Calculated properties

Q: What does optPBE-vdW give for MgFeF6 [R-3] (remark: doubtful: the average over energy may be far from the value at the Fermi level itself, and can even change the other way)?
A: The density of states within about 0.2 eV of the Fermi energy is 0.718 states/eV per atom.

Task: estimate the MS-B86bl result for Ge2SnTe4 [C2/m] (-1.6% biaxial strain in the (001) plane).
Answer: density of states within about 0.2 eV of the Fermi energy 0.394 states/eV per atom

Q: What does vdW-DF3-opt2 give for La6GaPb2 [Amm2]?
A: The density of states within about 0.2 eV of the Fermi energy is 1.054 states/eV per atom.

Q: What does r2SCAN meta-GGA give for Lu3RhO [R-3c]?
A: The density of states within about 0.2 eV of the Fermi energy is 0.844 states/eV per atom.